Computed values

Calculations on the band of the C-H stretch of CH3 bonded to N (one mode per cell) at the reacting site after the step SiMe3(NMe2) → SiMe3* + NMe2* on bare α-quartz SiO2(0001), closed by siloxane bridges (1.4 nm² cell) with r2SCAN+rVV10 (remark: such values missed their lab check in r2SCAN+rVV10; the product may have lower forms) yield a harmonic wavenumber of 3180 cm-1, an anharmonic wavenumber (Morse estimate) of 3057 cm-1 and a harmonic wavenumber with D in place of H of 2349 cm-1.